First-principles data

monoclinic AuBa6Pd3 [#11], H at an interstitial site (H_{i})
functional: r²SCAN
binding energy of one added H atom: 0.52 eV
volume that one added H atom takes up: 18.5 Å³
change of the cell's net moment with one H atom added: 0.00 μB

orthorhombic CoB (cobalt monoboride) [#63], H at an interstitial site (H_{i})
functional: r²SCAN
binding energy of one added H atom: -1.19 eV
volume that one added H atom takes up: 2.3 Å³
change of the cell's net moment with one H atom added: 0.07 μB

orthorhombic AuPd2Y7 [#36], H at an interstitial site (H_{i})
functional: BEEF-vdW
binding energy of one added H atom: 0.84 eV
volume that one added H atom takes up: 3.6 Å³
change of the cell's net moment with one H atom added: -1.64 μB

cubic C26Nb21Sc6 [#225], H at an interstitial site (H_{i})
functional: r²SCAN
binding energy of one added H atom: 1.08 eV
volume that one added H atom takes up: 0.1 Å³
change of the cell's net moment with one H atom added: 0.00 μB

trigonal BeNi3Si2 [#164], H at an interstitial site (H_{i})
functional: r²SCAN
binding energy of one added H atom: -1.43 eV
volume that one added H atom takes up: 3.4 Å³
change of the cell's net moment with one H atom added: 0.00 μB

tetragonal Ni2Sc5Sn [#140], H at an interstitial site (H_{i})
functional: r²SCAN
binding energy of one added H atom: 1.20 eV
volume that one added H atom takes up: 0.0 Å³
change of the cell's net moment with one H atom added: -2.5 μB

orthorhombic Mg2MoN4W [#57], H at an interstitial site (H_{i})
functional: r²SCAN
binding energy of one added H atom: -2.82 eV
volume that one added H atom takes up: 4.2 Å³
change of the cell's net moment with one H atom added: 1 μB

orthorhombic RuTa3 [#71], H at an interstitial site (H_{i})
functional: r²SCAN
binding energy of one added H atom: -0.18 eV
volume that one added H atom takes up: 3.0 Å³
change of the cell's net moment with one H atom added: 0.00 μB

tetragonal Mg11S16ScZn4 [#139], H at an interstitial site (H_{i})
functional: GGA-PBEsol
binding energy of one added H atom: -0.79 eV
volume that one added H atom takes up: 8.1 Å³
change of the cell's net moment with one H atom added: 0.00 μB

La3Pt8Bi [R3m], interstitial H
functional: r²SCAN
remark: in a cell of 12 atoms
binding energy of one added H atom: -0.18 eV
volume that one added H atom takes up: 6.0 Å³

monoclinic B4Mo3Nb [#8], H at an interstitial site (H_{i})
functional: r²SCAN
binding energy of one added H atom: -1.13 eV
volume that one added H atom takes up: 2.6 Å³
change of the cell's net moment with one H atom added: 0.00 μB

orthorhombic AlGaMgO4 [#74], H at an interstitial site (H_{i})
functional: r²SCAN
binding energy of one added H atom: -3.01 eV
volume that one added H atom takes up: 3.1 Å³
change of the cell's net moment with one H atom added: 1 μB

monoclinic N3Ti2V [#12], H at an interstitial site (H_{i})
functional: r²SCAN
binding energy of one added H atom: -2.27 eV
volume that one added H atom takes up: 4.1 Å³
change of the cell's net moment with one H atom added: 0.02 μB

tetragonal Al2MgN4Sn [#82], H at an interstitial site (H_{i})
functional: r²SCAN
binding energy of one added H atom: -1.94 eV
volume that one added H atom takes up: 7.3 Å³
change of the cell's net moment with one H atom added: 1 μB

HfWC2 [I41/amd], interstitial H
functional: r²SCAN
binding energy of one added H atom: -1.17 eV
volume that one added H atom takes up: 7.9 Å³
change of the cell's net moment with one H atom added: 0.00 μB

monoclinic In2LaNi2 [#12], H at an interstitial site (H_{i})
functional: r²SCAN
remark: in a cell of 10 atoms
binding energy of one added H atom: 0.14 eV
volume that one added H atom takes up: 3.1 Å³